Calculated properties

formula & symmetry & case & theory & result \\
\hline
(CH4)2(S6) & P-3 & - & r2SCAN+rVV10 & mass density 1.60 g/cm³; ΔE vs. competing phases 25 meV atom⁻¹; atomisation energy per atom 3.42 eV/atom \\
Fe2GaB & P-6m2 & - & r²SCAN & volume per atom 11 A^3/atom \\
Sr8Hf3Ge5O24 & I4_1/a & - & an optimally tuned hybrid (PBE-based, with a spin-orbit correction) & theoretical E_g^dir − E_g (optimally tuned hybrid) 0.00 eV \\
Cr2Sn3O8(P2O7)2 & P-1 & - & r2SCAN+rVV10 & volume per atom 13 A^3/atom \\
BiSnTe3 & R3m & - & r2SCAN+rVV10 & bulk modulus 32 GPa \\
Ba4Sr5B6N12 & P-43m & - & HSE06 & theoretical energy band gap 3.1 eV \\
Fe2PdCu & P4mm & - & r²SCAN & mass density 9.19 g/cm³; ΔE vs. competing phases 69 meV atom⁻¹; atomisation energy per atom 4.35 eV/atom; Fermi-level density of states 0.93 per eV per atom \\
Ti2Mo2N3 & Cmmm & - & PBEsol & mass density 7.50 g/cm³; ΔE vs. competing phases 110 meV atom⁻¹; Fermi-level density of states 0.52 per eV per atom \\
SrSc2O4 & Pnma & - & r²SCAN & bulk modulus 155 GPa \\
Re3B & P6322 & - & r²SCAN & magnetization M 0.0 μB/atom \\
WN2 & Pa-3 & - & r²SCAN & theoretical energy band gap 0.0 eV \\
HfGeO4 & I4_1/a & P-for-Ge substitution (PGe) & the study of a defect in HSE06 (on r2SCAN's structures) & phosphorus donor binding energy below the conduction band edge with the HSE06 hybrid functional 0.59 eV; HSE06 defect acceptor level above the VBM 5.62 eV; HSE06 ionization energy of the deepest defect level, measured from the nearer band edge 0.59 eV \\
C4N4S3 & Pbcn & - & r2SCAN+rVV10 & ΔH_f 0.5 eV/atom \\
Cs2BaF4 & I4/mmm & - & r²SCAN & magnetization M 0.0 μB/atom \\
RhAl2 & I4/mmm & - & r²SCAN & ΔH_f -0.8 eV/atom \\
TlAg16Ga7B8O32 & P1 & (100) surface & r²SCAN & specific surface energy 0.5 J/m2 \\